Calculated properties

Mo2Ta5 (I4/mmm, no. 139), (1 0 0) facet, t_film = 4.8 Å by DFT-r2SCAN -> E_vac − EF 3.71 eV
Mo2W2V7 (C2/m, no. 12) by DFT-PBEsol -> mean density of states in a window of roughly ±0.4 eV centred on EF 1.090 states/eV per atom
CrIrTlO6 (P312, no. 149), neutral interstitial copper (Cu_i), 27-atom cell, μi = μi(pure element) by DFT-r2SCAN (remark: doubtful) -> formation energy E_f -0.26 eV
GaCuZr4 (P4/mcc, no. 124) by DFT (LDA) (remark: doubtful: the average over energy may be far from the value at the Fermi level itself, and can even change the other way) -> mean density of states in a window of roughly ±0.4 eV centred on EF 1.244 states/eV per atom